tetragonal Cu₄PtPdCo₂ (P4mm) | DFT (LDA) | calculated energy gap: 0.00 eV
monoclinic Nb₂Zr₄CN₅ (Pm) | DFT (PBEsol) | E_form: -1.59 eV/atom
orthorhombic Ta₃Si₅ (Pmmm), in the Ta₃As₅ lattice | LAK | density of states N(E) averaged over approximately E_F ± 0.2 eV: 0.666 states/eV per atom
trigonal CaSn₂AsBi (P3m1) | DFT (PBEsol) | atomic volume: 30.0 A^3/atom